First-principles data

Compound & Symmetry & Theory & Remark & K/G & Longitudinal elastic wave velocity (vl) [km/s] & Transverse elastic wave velocity vt [km/s] & Debye-averaged speed of sound [km/s] & Characteristic Debye temperature Θ [K] & Theoretical minimum κL [W/(m·K)] \\
\hline
ScCuAg & P4/nmm & r2SCAN & metallic, and in good metals electrons carry most of the heat & 2.64 & 4.68 & 2.35 & 2.63 & 306 & 0.80 \\
AgCuPSe4 & I-4 & r²SCAN+rVV10 & metallic, and in good metals electrons carry most of the heat & 5.17 & 2.92 & 1.15 & 1.30 & 134 & 0.35 \\